Calculated properties

[ωB97X-D3(BJ)] gaseous W(CO)3(PH3)⁻, doublet, anion of: tricarbonyl(phosphine)tungsten: Hirshfeld charge on the W atom = -0.14 e, least positive Hirshfeld charge on one carbonyl ligand = -0.29 e, most positive Hirshfeld charge on one carbonyl ligand = -0.26 e, Hirshfeld charge on the phosphine ligand = -0.01 e, Hirshfeld spin population on the W atom = 0.64, lowest Hirshfeld spin population on one carbonyl ligand = -0.01
[DD-PBE0 on HSE06 geometries] wurtzite GaN (P63mc), F on N's site next to a vacancy of Ga, charge +2, spin 3/2, about Cs symmetry, nucleus: Ga with 4 N at 1.93 to 1.94 Å, 1.93 Å from the atom with the most spin, mean of 2 alike, the lower in isotropic coupling's size of 2 such (remark: a state with opposed spins is lower; the ground state is unsure; the isotropic part lacks core polarization): isotropic ⁶⁹Ga hyperfine coupling a = -34.2 MHz, axial ⁶⁹Ga hyperfine coupling b (A∥ = a + 2b) = -0.42 MHz
[optB88-vdW//r2SCAN+rVV10] a-Al2O3 with a surface OH coverage of 7.2 per nm², Mo(CO)6 adsorbed on a full inhibitor layer of 1-octanethiol (bound by OctSH + OH* → C8H17S* + H2O; 4.5 per nm²), in-plane cell area 1.11 nm² (remark: not checked against measurements; one patch of a glass that a learned potential made; the slab has a lower form): molecular adsorption energy (negative if bound) = -0.62 eV
[transition-state theory on optB88-vdW//r2SCAN+rVV10] bare ruthenium(0001), reaction [C5H14NSi]* + HfI4 → I* + [C5H14NSi]HfI3* at a full inhibitor layer of (dimethylamino)trimethylsilane (bound by SiMe3(NMe2) → SiC5H14N* + ½ H2; 1.9 per nm²), 1.57 nm² supercell, gas pressure 10 Pa (remark: not checked against measurements; an unconfirmed saddle; with estimated vibrations): log10 of the rate constant of the reaction from the adsorbed state in s⁻¹ (250 °C) = 7.2
[vdW-DF2] dicobalt hexacarbonyl tert-butylacetylene adsorbed on Ir(111), with a quarter layer of O in fcc hollows (2×2), coverage 0.98 per nm², intact (remark: not checked against measurements; at best metastable, as a reacted form is lower in r2SCAN+rVV10): adsorption energy (negative if bound) = -0.54 eV
[transition-state theory on r2SCAN+rVV10] a-Si3N4 with 4.3 NH2/nm² and 4.3 NH/nm², WF6 adsorbed on a full inhibitor layer of acetic acid (bound by AcOH + NH2* → C2H3O2* + NH3; 4.3 per nm²), less one molecule per cell,, 1.16 nm² supercell, gas pressure 10 Pa (remark: not checked against measurements; one patch of a glass that a learned potential made; the slab has a lower form; with estimated vibrations): log10 of the equilibrium fractional coverage by the intact molecule, ignoring reactions (400 °C) = -7.2
[RPBE//rev-vdW-DF2] reaction Ni(iPr-amd)2* → Ni(CH3CH(CH3)NC(CH3)NC(CH3)CH3)(iPr-amd)* + H* on Al/Ni-terminated NiAl(110) precovered with 2.4 CH3 per nm², 1.64 nm² cell, iPr-amd: N,N'-diisopropylacetamidinate (remark: the surface itself rearranges): energy of the transition state relative to the gas-phase reactant = 1.99 eV
[r2SCAN+rVV10] atomic N adsorbed on aminated monoclinic HfO2(001), with 3.8 bridging NH2 and 3.8 bridging OH per nm², at an adsorbate coverage of 0.95 per square nanometre (remark: the surface is metastable, as it has a lower form; at best metastable, as a reacted form is lower in r2SCAN+rVV10; a bond of the surface opens): net Bader charge on the adsorbate = -0.59 e, vacuum level shift on adsorption = 0.10 eV, magnitude of the adsorbate's Hirshfeld spin moment = 0.53 μB
[DFT (r2SCAN)] amorphous indium gallium zinc oxide with an atomic ratio of In:Ga:Zn = 2:2:1, O atom (bonded to 3 Ga at 1.83 to 1.89 Å), undefected host, quenched structure no. 2 (remark: such values missed their lab check; a learned potential made the glass): quadrupole coupling C_Q of ¹⁷O = 5.19 MHz, field-gradient asymmetry η = 0.07
[LAK on r2SCAN geometries] amorphous InGaZnO4 of low density (5.24 g/cm³), O atom (bonded to 2 Ga and 1 Zn; 3.63 Å from the defect) at an O vacancy (charge +2; the missing O was bonded to 1 In and 2 Zn; nearest metals Zn at 2.2 Å, In at 2.4 Å, Zn at 3.0 Å, Ga at 3.1 Å and Ga at 3.2 Å) (remark: such values missed their lab check; a learned potential made the glass): quadrupole coupling C_Q of ¹⁷O = 5.05 MHz
[DFT (r2SCAN)] N_O defect in a-In-Ga-Zn-O with a cation ratio of In:Ga:Zn = 1:2:1, 3-fold O site, pre-defect bonds to Ga of 1.82/1.85/2.09 Å (remark: a learned potential made the glass; not checked against measurements, and a related check on crystals missed; one site in one model; includes a lasting rearrangement of the glass): transition level above valence band (+1/-1) = 1.02 eV
[ωB97X-D3(BJ)] gaseous InMe2(OSiMe3)⁻, doublet, anion of: dimethyl(trimethylsiloxo)indium: Hirshfeld spin population on the trimethylsiloxo ligand = 0.07
[r2SCAN+rVV10] amorphous Si:H at 10 at.% H concentration (cell composition H12Si108), one H2O molecule, static geometry at the minimum-energy site of one simulation cell, centre 2.69 Å from the closest atom of the guest-free glass, closest contact H···H = 1.89 Å (remark: a learned potential made the glass; for the intact gas, which may also react with the glass): Bader charge of the molecule = -0.04 e, longest bond length in the molecule = 0.970 Å, largest displacement of an atom of the glass = 0.05 Å, strain energy of the glass = 0.01 eV
[r2SCAN-D4//ωB97X-D3(BJ)] fragmentation of an isolated NiCl2(OH2) molecule into NiCl2⁻ and H2O upon electron attachment (remark: not checked against measurements): thermochemical threshold energy at 0 K = -1.91 eV
[RPBE + dilute-defect thermodynamics] Al8Mo3 (C2/m), interstitial Mo, in an open site, not as a dumbbell, lowest such form found, cell with β = 101° (remark: not checked against measurements): effective (Arrhenius) formation energy at 300 °C (stoichiometric crystal) = 5.24 eV, effective (Arrhenius) formation energy at 300 °C (0.2 at.% excess Al) = 6.61 eV, effective (Arrhenius) formation energy at 300 °C (0.2 at.% excess Mo) = 4.09 eV
[binary-encounter-Bethe (BEB) theory on Hartree-Fock orbitals with an ωB97M-V threshold] gaseous FeH(CO)2, name: dicarbonylhydridoiron (remark: not checked against measurements; Hartree-Fock's electronic state may differ from DFT's; a ground state's spin is unsure): total electron-impact ionization cross section at 50 eV = 7.35 Å², total electron-impact ionization cross section at 70 eV = 8.17 Å², total electron-impact ionization cross section at 100 eV = 8.39 Å², total electron-impact ionization cross section at 200 eV = 7.35 Å², total electron-impact ionization cross section at 500 eV = 4.75 Å², total electron-impact ionization cross section at 1000 eV = 3.01 Å²
[DFT (PBEsol)] wurtzite-structure GaN containing 16.7 at.% magnesium and 16.7 at.% zirconium relative to total cations, film orientation (0001), 0% biaxial strain, single quasi-random Ga32Mg8Zr8N48 supercell, mono-domain (remark: the same calculation in r2SCAN+rVV10 missed its lab check): piezoelectric constant d33,f of a clamped film (along its normal) = 7.81 pm/V
[DD-PBE0 on HSE06 geometries] rutile SnO2 (P42/mnm), N on O's site next to interstitial H, charge +1, spin 1/2, about Cs symmetry, nucleus: Sn with 5 O at 2.03 to 2.07 Å and 1 N at 2.13 Å, 2.13 Å from the atom with the most spin (remark: a lower, rearranged state exists): net spin on the atom (in its Voronoi cell) = -0.005 electrons
[r2SCAN+rVV10] t-Hf0.5Zr0.5O2 (110) slab in vacuum (P42/nmc, 2 cation layers), alternating Hf/Zr planes, 2 F substituting for each of 2 O per 26 Å² per side, indexed to a 3.6 × 3.6 × 5.2 Å cell (remark: not checked against measurements; the film left that phase as it relaxed, and what it became depends on the search): mean cation Bader charge in cation layer 1 (counted from the surface, mean of both faces) = 2.77 e
[r2SCAN-D4/SMD//B3LYP-D4] aqueous cleavage of the Sb-O bond of Sb(OH)2-OSb(OH)2 (a cluster model of the native oxide of a III-V compound of Sb) by F⁻, associative attack at 1 molar etchant, with 3 more water molecules included explicitly (remark: this method missed its lab check): Gibbs energy barrier at 25 °C (largest rise from the reactants or any minimum reached first) = 45.8 kJ/mol, log10 of the Eyring rate per bond in s⁻¹ (25 °C, 1 mol/L of etchant) = 4.8
[DFT (r2SCAN)] t-phase Hf0.5Zr0.5O2 (space group P42/nmc) with 18.8 cation% Sn, fully relaxed, single Hf13Zr13Sn6O64 SQS (remark: not checked against measurements): shortest edge of the pseudocubic cell = 5.072 Å, middle edge of the pseudocubic cell = 5.095 Å, longest edge of the pseudocubic cell = 5.313 Å
[rev-vdW-DF2] SiCl2SiCl3 adsorbed on Si-terminated ZrSi2(021) (axes c < a < b) (remark: this method missed its lab check): formation energy (against HCl(g), SiH4(g) and H2(g)) = -5.29 eV
[CCSD(T)//ωB97X-D3(BJ)] F-loss channel forming GaF(OH)⁻ in DEA to gaseous GaF2(OH) (remark: not checked against measurements): thermochemical threshold energy at 0 K = 2.83 eV
[r2SCAN ΔSCF on r2SCAN+rVV10 geometries] α-cristobalite SiO2 (101) with silanol number α_OH = 4.9 nm⁻² (single silanols), O atom (in C3H9O3Si; bonded to C and O; accepting an H bond from O) of the adsorbed product of the step O-SiMe3* + O3 → O-SiMe2(CH2-OOOH)* (earlier: SiMe3(NMe2) binds at O-H and loses NMe2 as HNMe2), surface concentration Γ = 0.61 nm⁻² (remark: its lab check passed, but had no case like this; the product may have lower forms): core-level O 1s binding energy (from the vacuum level of the adsorbate-free surface, calibrated to one measured line) = 539.52 eV, core-level O 1s binding-energy shift (relative to the substrate's own line) = 1.55 eV, initial-state part of the O 1s shift (relative to the substrate's own line) = 1.92 eV, final-state (screening) part of the O 1s shift (relative to the substrate's own line) = -0.37 eV